Within DFT-HSE06, tetragonal CsTlTe2 (I4/mcm) is found to have a calculated smallest direct gap of 1.52 eV, a calculated energy gap including spin-orbit interaction of 0.65 eV and a calculated direct band gap with SOC of 1.48 eV.
tetragonal AgCuSO4 (I-4) was studied in DFT-HSE06, where its calculated smallest direct gap equals 2.59 eV and its calculated energy gap including spin-orbit interaction equals 2.12 eV.
monoclinic Tl3La2YSe6 (C2/m) was studied in r²SCAN+rVV10, where its calculated smallest direct gap equals 2.01 eV and its calculated energy gap including spin-orbit interaction equals 1.62 eV.
Within r²SCAN+rVV10, orthorhombic KZnAuTe2 (Cmme) is found to have a calculated smallest direct gap of 1.60 eV and a calculated energy gap including spin-orbit interaction of 1.25 eV.